First-principles data

Calculations on a neutral tin monovacancy (next to 1 S and 5 Se) in a sheet of Sn3S2Se4 (supercell size: 27 atoms) with HSE06 hybrid DFT yield a computed widest gap near the Fermi level of 1.335 eV and a computed gap between filled and empty levels of 1.335 eV.
With DSH, we obtain for a substitutional tungsten impurity at the calcium site in Ga4CaO7 [C2/c] (1/4 substitution) (remark: doubtful: the moment doesn't fit the electron count, so bands are partly filled on this k-mesh) a computed widest gap near the Fermi level of 2.620 eV, a computed gap between filled and empty levels of 0.000 eV, a net spin moment of the cell of 3.25 μB and a largest spin moment on one atom of 1.715 μB.
With HSE06 hybrid DFT, we obtain for a substitutional nitrogen impurity at the sulfur site (next to 2 Mo and 1 W) in a sheet of ordered W0.5Mo0.5SSe (1/12 substitution) a computed widest gap near the Fermi level of 1.147 eV, a net spin moment of the cell of 1 μB and a largest spin moment on one atom of 0.274 μB.
Calculations on a substitutional vanadium impurity at the strontium site in scheelite-type MoSrO4 [I4_1/a] (1/8 substitution) with HISS yield a computed widest gap near the Fermi level of 3.757 eV, a computed gap between filled and empty levels of 3.757 eV, a net spin moment of the cell of 3 μB and a largest spin moment on one atom of 2.461 μB.